According to r2SCAN on r2SCAN+rVV10 geometries, a surface Ga atom (bonded to 3 O, and to S of the adsorbate; level with the adsorbate-free surface's top heavy atom; one of 2 alike) beside reacted EtSH (split into C2H5S (on Ga) and H (on O)) on bare β-Ga2O3 (010) surface (adsorbate coverage of 0.73 per nm²) (remark: the surface is metastable, as it has a lower form; other products may be lower) has a Bader charge of Ga (ground state) of 1.75 e and a Bader charge of Ga (with the core hole, counting its charge) of 2.07 e.